Simulation summary

Li2BaThBr8 (P2/m) / r2SCAN+rVV10 shifted to the HSE06 gap / lowest photon energy with direct absorption coefficient α_dir ≥ 1 μm⁻¹ 4.77 eV / calculated absorption onset energy minus bandgap 0.10 eV / lowest photon energy with direct absorption coefficient α_dir ≥ 10 μm⁻¹ 5.10 eV / optical absorption coefficient for vertical transitions at a wavelength of 589 nm 0.00 per μm / ideal solar cell efficiency for a 0.5 μm thick absorber with direct absorption only 0.0 %
Bi2Ge2Se5 (P-3m1) / r2SCAN+rVV10 / m_h* (ab plane) 0.30 mₑ / hole effective mass along c 0.33 mₑ
Tl (P63/mmc) / r²SCAN / ε″ (interband, 0.5 eV) 32 / ε″ (interband, 0.75 eV) 32 / ε″ (interband, 1 eV) 34 / ε″ (interband, 1.25 eV) 33 / ε″ (interband, 1.5 eV) 36 / ε″ (interband, 2 eV) 20
NaBaTaSe4 (P2_1/m) / r2SCAN+rVV10 / Ba quadrupolar coupling constant C_Q (absolute value) 29.0 MHz / highest Ba NQR frequency 14.8 MHz / main component V_zz of the EFG tensor at Ta -9.04 ×10²¹ V/m² / asymmetry parameter η of the Ta EFG tensor 0.95 / Ta quadrupolar coupling constant C_Q (absolute value) 693 MHz / highest Ta NQR frequency 134 MHz